DFT results

a-SiBCN containing 8 at.% H (Si28B24N54C8H10 cell), one CO2 molecule, at the diffusion bottleneck of one supercell, ring containing 7 Si, 4 B, 1 C and 10 N, centred 2.17 Å from the nearest atom of the undistorted network, closest approach O···H 2.05 Å by PBE0-D3(BJ) on r2SCAN+rVV10 geometries (remark: not checked against measurements; the glass is a bond-switching model; for the intact gas, which may also react with the glass) => barrier to permeation (highest point of the easiest path through the glass, relative to the free gas) 0.78 eV, barrier to diffusion (highest point of the easiest path through the glass, relative to the lowest site) 1.31 eV
amorphous carbon-doped silicon oxide (SiCOH) with a methyl/Si molar ratio of one third (represented by Si30C10O55H30), one CO molecule, at the bottleneck of one simulation cell, centered 0.71 Å from the nearest atom of the unperturbed glass, shortest guest–host contact C···H 2.41 Å by r2SCAN on r2SCAN+rVV10 geometries (remark: not checked against measurements; the glass is a bond-switching model; the gas only turns or shifts at the saddle; a lower path may be missing) => barrier to permeation (highest point of the easiest path through the glass, relative to the free gas) 0.70 eV, barrier to diffusion (highest point of the easiest path through the glass, relative to the lowest site) 0.76 eV
organosilicate glass (SiCOH) with two methyl groups to three Si (modelled as Si27C18O45H54), one CO molecule, at one cell's bottleneck, centred 2.22 Å from the nearest atom of the undisturbed glass, closest contact C to H 2.38 Å by r2SCAN on r2SCAN+rVV10 geometries (remark: not checked against measurements; the glass is a bond-switching model; a lower path may be missing; the top is approximate, as no saddle converged) => barrier to permeation (highest point of the easiest path through the glass, relative to the free gas) 0.20 eV, barrier to diffusion (highest point of the easiest path through the glass, relative to the lowest site) 0.30 eV
amorphous Si4O5N2, one CO molecule, at one cell's bottleneck, in a ring of 7 Si, 3 N and 4 O atoms, centred 2.12 Å from the nearest atom of the undisturbed glass, closest contact C to O 2.42 Å by r2SCAN+rVV10 (remark: not checked against measurements; a learned potential made the glass; for the intact gas, which may also react with the glass) => barrier to permeation (highest point of the easiest path through the glass, relative to the free gas) 2.00 eV, barrier to diffusion (highest point of the easiest path through the glass, relative to the lowest site) 2.15 eV, zero-point correction to the barrier to permeation 0.07 eV
densified amorphous SiO2, one Ne atom, at one cell's bottleneck, in a ring of 8 Si and 8 O atoms, centred 2 Å from the nearest atom of the undisturbed glass, closest contact Ne to O 2.31 Å by r2SCAN on r2SCAN+rVV10 geometries (remark: not checked against measurements; the glass is a bond-switching model) => barrier to permeation (highest point of the easiest path through the glass, relative to the free gas) 0.60 eV, barrier to diffusion (highest point of the easiest path through the glass, relative to the lowest site) 0.67 eV
non-crystalline SiC hydrogenated to 42 at.% H (cell formula Si40C44H60), one triplet O2 molecule, bottleneck of one cell, ring atoms: 9 Si and 9 C, center to nearest atom of unperturbed glass: 1.66 Å, shortest contact: 1.87 Å for O–H by r2SCAN on r2SCAN+rVV10 geometries (remark: not checked against measurements; the glass is a bond-switching model; the search can miss sites where the gas takes an electron or reacts) => barrier to permeation (highest point of the easiest path through the glass, relative to the free gas) 1.76 eV, barrier to diffusion (highest point of the easiest path through the glass, relative to the lowest site) 1.64 eV
phosphosilicate glass with one P to eight Si (modelled as Si32P4O74), one N2 molecule, at one cell's bottleneck, in a ring of 9 Si, 1 P and 10 O atoms, centred 2.15 Å from the nearest atom of the undisturbed glass, closest contact N to O 2.56 Å by r2SCAN on r2SCAN+rVV10 geometries (remark: not checked against measurements; the glass is a bond-switching model) => barrier to permeation (highest point of the easiest path through the glass, relative to the free gas) 1.07 eV, barrier to diffusion (highest point of the easiest path through the glass, relative to the lowest site) 1.02 eV
amorphous phase of Nb2O5, one Ne atom, passing through a ring of 7 Nb and 7 O at one periodic cell's bottleneck, centred 1.17 Å from the nearest atom of the undisturbed structure, closest contact 2.35 Å between Ne of the gas and O of the glass by r2SCAN on r2SCAN+rVV10 geometries (remark: not checked against measurements; a learned potential made the glass; bonds of the glass change; the top is approximate, as no saddle converged) => barrier to permeation (highest point of the easiest path through the glass, relative to the free gas) 0.95 eV, barrier to diffusion (highest point of the easiest path through the glass, relative to the lowest site) 1.01 eV